orthorhombic InS [Pnnm], (001) surface, 5.9 Å film; DFT (PBEsol); ionization energy: 5.5 eV
Bi5SbSe3Te3 [P3m1]; GFN1-xTB (tight binding); elastic constant C44: 17.52 GPa; Poisson's ratio (Hill average): 0.399
yttrium indium nitride (YInN2) [Imm2], cadmium substitutional on yttrium (Cd_{Y}) (site 3 of 4), substituted fraction x = 1/8; HSEsol; calculated widest gap near the Fermi level: 0.481 eV; calculated gap between filled and empty levels: 0.068 eV; largest spin moment on one atom: 0.155 μB
ordered Sn0.5Ge0.5O2 [Cmmm], neutral tin-site vacancy (V_{Sn}), 24 atoms/cell; DFT (PBE); largest spin moment on one atom: 0.470 μB
(001) rock-salt CV surface [Fm-3m], 16.5 Å thick layer; r2SCAN meta-GGA; surface energy: 1.3 J/m2; vs expt.: CV (Fm-3m): mean surface energy 1.35 J/m²
Na3AsS2Se2 [P21]; revTPSS; hole mass (harmonic mean over directions): 0.849 m_e
phenacite-type Ge3N4, oxygen substitutional on nitrogen (O_{N}) (site 1 of 2), substituted fraction x = 1/16; DFT (PBE); substitution energy: -0.7 eV
Rh-Pt-Cu compound RhPtCu6 [P-6m2]; DFT (PBE); density of states within about 0.4 eV of the Fermi level: 0.599 states/eV per atom
indium aluminum antimonide (InAl2Sb3) [Imm2]; DFT (PBEsol); calculated band gap: 0.8 eV
Nb-W-Mo compound NbWMo2 [Cmm2], (010) facet, 6.8 Å thick layer; r²SCAN+rVV10; work function: 4.8 eV
ScAlIn2O6 [R3]; MACE-MPA-0+D3(BJ) (machine-learned potential); bulk modulus: 178 GPa
BiSbSeTe2, 2D sheet; r2SCAN meta-GGA; ionization energy: 5.3 eV
ScInN2 [P4/mmm], (110) surface, 4.6 Å film; HSE06 hybrid DFT; calculated band gap: 0.7 eV
manganese cobalt sulfide (MnCoS2) [P-3m1]; DFT (PBE); density of states within about 0.4 eV of the Fermi level: 0.626 states/eV per atom; spin polarisation near the Fermi level: 7.11 %; largest spin moment on one atom: 2.448 μB
titanium niobium nitride (Ti2NbN3) [I4/mmm], tin substitutional on niobium (Sn_{Nb}), substituted fraction x = 1/5; DFT (PBEsol); density of states within about 0.4 eV of the Fermi level: 0.432 states/eV per atom
W4Mo3 [I4/mmm], (110) surface, 4.4 Å film; EAM (force field); surface energy: 2.4 J/m2